First-principles data

MACE-MPA-0 (machine-learned potential) gives neutral interstitial As in Al5As3Se3 (space group Pm, monoclinic) (33 atoms per supercell, pure elements as reference) a defect formation energy of 1.73 eV. PET-OMat-S (machine-learned potential) gives a neutral vacancy on the Ga sublattice (next to 1 P and 3 Sb) in In2Ga2PSb3 (space group P3m1, trigonal) (32 atoms per supercell, pure elements as reference) a defect formation energy of 2.36 eV. r2SCAN+rVV10 gives a neutral vanadium-on-Ta antisite in Ta2VW3 (space group P4/mmm, tetragonal) (24 atoms per supercell, pure elements as reference) a defect formation energy of 0.24 eV. SevenNet-0 (machine-learned potential) gives a neutral vacancy on the Ga sublattice (site 4 of 4) in Ga2Al2N3As (space group Cm, monoclinic) (32 atoms per supercell, pure elements as reference) a defect formation energy of -0.94 eV.